amorphous SiO$_2$ after drying, with 1.4 free OH/nm² and exposed, strained Si centers, surface O atom (bonded to H and Si; donating an H bond to O; 0.8 Å below the adsorbate-free surface's top heavy atom) beside reacted BuPO3H2 (split into C4H10O3P (on Si) and H (on O)), adsorbate coverage of 0.69 per nm² by HSE06 ΔSCF on r2SCAN+rVV10 geometries (remark: its lab check passed, but had no case like this; one small patch, and a learned potential made the glass; the surface is metastable, as it has a lower form; other products may be lower) => core-level O 1s binding energy (from the vacuum level of the adsorbate-free surface, calibrated to one measured line) 537.62 eV, core-level O 1s binding-energy shift (relative to the substrate's own line) -0.54 eV